Simulation summary

vdW-DF gives K₂NaI₃ (potassium sodium iodide) (Immm, No. 71) a bulk modulus B_0 of 16 GPa.